Calculated properties

According to transition-state theory on rev-vdW-DF2//r2SCAN+rVV10, the reaction SiH4(g) → SiH3* + H* (dissociative adsorption) at the two atoms of one dimer (bare Si and bare Si) on clean Si(001)-(2×1) surface, ε_xx = ε_yy = +1.5% (lateral cell area of 2.44 nm²) (remark: r2SCAN+rVV10 missed its lab check on barriers) has a log10 of the rate of crossing the barrier in s⁻¹ (from the gas at 1 Torr, per free site, 400 °C) of 3.1, a log10 of the rate of crossing the barrier in s⁻¹ (from the gas at 1 Torr, per free site, 600 °C) of 3.1, a log10 of the rate of crossing the barrier in s⁻¹ (from the gas at 1 Torr, per free site, 800 °C) of 3.1, a log10 of the rate of crossing the barrier in s⁻¹ (from the gas at 1 Torr, per free site, 1000 °C) of 3.2, a log10 of the rate constant of crossing the barrier in s⁻¹ (from the adsorbed state, 400 °C) of 10.2 and a log10 of the rate constant of crossing the barrier in s⁻¹ (from the adsorbed state, 600 °C) of 10.6. According to transition-state theory on r2SCAN+rVV10, the reaction O-SiH2(NEt2)* + NH2 → O-SiH2(NEtCHMe)* + NH3 (hydrogen abstraction by a radical; following O-H* + SiH2(NEt2)2 → O-SiH2(NEt2)* + HNEt2; the grafted Si is bonded to one O of the surface) on α-cristobalite SiO2(101) with 4.9 single silanols per nm² (1.63 nm² cell) (remark: not checked against measurements; depends by tenths of an eV on whether the radical is hydrogen-bonded; depends on whether the radical takes a hydrogen bond) has a log10 of the rate of crossing the barrier in s⁻¹ (from the gas at 1 Torr, per free site, 100 °C) of 5.0, a log10 of the rate of crossing the barrier in s⁻¹ (from the gas at 1 Torr, per free site, 200 °C) of 4.7, a log10 of the rate of crossing the barrier in s⁻¹ (from the gas at 1 Torr, per free site, 300 °C) of 4.5 and a log10 of the rate of crossing the barrier in s⁻¹ (from the gas at 1 Torr, per free site, 400 °C) of 4.5. According to transition-state theory on r2SCAN+rVV10, the reaction C2H2(g) → C2H2* (addition to dangling bonds; one C atom bonds to each site) at the two atoms of one dimer (bare Ge and bare Ge) on otherwise H-terminated Si(001)-(2×1) (lateral cell area of 2.36 nm²) (remark: this method missed its lab check on barriers) has a log10 of the rate of crossing the barrier in s⁻¹ (from the gas at 1 Torr, per free site, 400 °C) of 4.7, a log10 of the rate of crossing the barrier in s⁻¹ (from the gas at 1 Torr, per free site, 600 °C) of 4.3, a log10 of the rate of crossing the barrier in s⁻¹ (from the gas at 1 Torr, per free site, 800 °C) of 4.1, a log10 of the rate of crossing the barrier in s⁻¹ (from the gas at 1 Torr, per free site, 1000 °C) of 4.0, a log10 of the rate constant of crossing the barrier in s⁻¹ (from the adsorbed state, 400 °C) of 10.5 and a log10 of the rate constant of crossing the barrier in s⁻¹ (from the adsorbed state, 600 °C) of 10.8.